First-principles data

GGA-PBEsol gives the band of the Si-O stretch of OH bonded to Si (mixed with the motion of the slab's own bonds; the higher in wavenumber of 2 such; 2 modes per cell) at the reacting site after the step O-H* + SiMe2(NMe2)2 → O-SiMe(NMe2)2* + CH4 on α-cristobalite SiO2(101) with 4.9 single silanols per nm² (1.6 nm² cell) (remark: not checked against measurements; the product may have lower forms; rough, from few k-points) an infrared band strength per cell, summed over the two in-plane axes of 160 km/mol.
r²SCAN+rVV10 gives the band of the Si-N stretch of NH2 bonded to Si (mixed with the motion of the slab's own bonds; rock of NH2 bonded to Si; 5 modes per cell) at the reacting site after the step N-H* + HfI4 → N-HfI3* + HI on β-Si3N4(0001) with 6.0 NH2 and 6.0 NH per nm² (1.5 nm² cell) (remark: not checked against measurements; the product may have lower forms) an IR intensity per cell with the field normal to the surface of 150 km/mol.
r²SCAN+rVV10 gives the band of the rock of SiH2 bonded to two Ge (one mode per cell) at the reacting site before the step SiH2* → SiH* + H* (bridging neighbouring atoms of two dimers in one row (Ge and Ge)) on otherwise uncovered (001) face of silicon in its 2×1 reconstruction (simulation cell of 2.4 nm²) (remark: not checked against measurements) an IR intensity per cell with the field normal to the surface of 0.7 km/mol.
r²SCAN+rVV10 predicts that the band of the antisymmetric deformation of CH3 bonded to Ga (4 modes per cell) at the reacting site after the step GaMe3 → GaMe2* + Me* on adsorbate-free Ru(0001) (simulation cell of 1.0 nm²) (remark: not checked against measurements; the product may have lower forms) has an IR intensity per cell with the field normal to the surface of 0.1 km/mol.
GGA-PBEsol predicts that the band of the antisymmetric Ti-Cl stretch of Cl bonded to Hf and Ti (mixed with the antisymmetric Hf-O stretch of OH bonded to two Hf; one mode per cell) at the reacting site after the step O-H* + TiCl4 → O-TiCl3* + HCl on hydroxylated m-HfO2(-111) with 2.3 terminal and 2.3 bridging OH groups per nm² (simulation cell of 1.3 nm²) (remark: not checked against measurements; the product may have lower forms; less sure, as it couples to atoms that were held; rough, from few k-points) has an infrared band strength per cell, summed over the two in-plane axes of 12 km/mol.
GGA-PBEsol predicts that the band of the skeletal bend at N bonded to two C and Hf (mixed with the skeletal bend at Hf bonded to Ge and three N; the higher in wavenumber of 2 such; one mode per cell) at the reacting site after the step Ge-H* + Hf(NEtMe)4 → Ge-Hf(NEtMe)3* + HNEtMe on H/Ge(100)-(2×1) at 1 ML coverage (one H on each dimerized Ge) (simulation cell of 1.3 nm²) (remark: not checked against measurements; the product may have lower forms; rough, from few k-points) has an infrared band strength per cell, summed over the two in-plane axes of 2.4 km/mol.
r²SCAN+rVV10 gives the band of the bend of OH bonded to Ga and In (the 2nd highest in wavenumber of 3 such; one mode per cell) at the reacting site before the step O-H* + O-SiH2(NEt2)* → (O)2SiH2* + HNEt2 (earlier: SiH2(NEt2)2 binds at O-H and loses NEt2 as HNEt2) on amorphous InGaZnO4 with 6.9 OH per nm² (1.2 nm² cell) (remark: not checked against measurements; one small patch, and a learned potential made the glass) an IR intensity per cell with the field normal to the surface of 1.4 km/mol.
r²SCAN+rVV10 predicts that the band of the bend of NH bonded to three Al (the lower in wavenumber of 2 such; one mode per cell) at the reacting site before the step N-H* + MoO2Cl2 → N-MoO2Cl* + HCl on NH2/H-terminated AlN(10-10) (one NH2 on each surface Al, one H on each surface N) (simulation cell of 0.9 nm²) (remark: not checked against measurements) has an IR intensity per cell with the field normal to the surface of 1.0 km/mol.
GGA-PBEsol gives the band of the Ga-N stretch of NH2 bonded to Ga (2 modes per cell) at the reacting site before the step N-H* + SiMe3(NMe2) → N-SiMe3* + HNMe2 on NH2/H-terminated GaN(10-10) (one NH2 on each surface Ga, one H on each surface N) (simulation cell of 1.0 nm²) (remark: not checked against measurements; rough, from few k-points) an infrared band strength per cell, summed over the two in-plane axes of 130 km/mol.
GGA-PBEsol predicts that the band of the bend of OH bonded to two Al (mixed with the bend of OH bonded to two Al and Hf; the 3rd highest in wavenumber of 3 such; one mode per cell) at the reacting site before the step O-H* + (O)2HfCl2* → (O)3HfCl* + HCl (earlier: HfCl4 binds at O-H and loses Cl as HCl, then the grafted group loses Cl as HCl to another O-H) on hydroxylated α-Al2O3(0001) with a bridging OH density of 15.3 nm⁻² (simulation cell of 1.4 nm²) (remark: not checked against measurements) has an IR intensity per cell with the field normal to the surface of 3.5 km/mol.
GGA-PBEsol gives the band of the scissor of CH2 bonded to C and three Mo (one mode per cell) at the reacting site before the step Et* → CH2=CH2* + H* (earlier: Et is adsorbed alone) on adsorbate-free Mo(110) (simulation cell of 1.1 nm²) (remark: not checked against measurements) an IR intensity per cell with the field normal to the surface of 2.8 km/mol.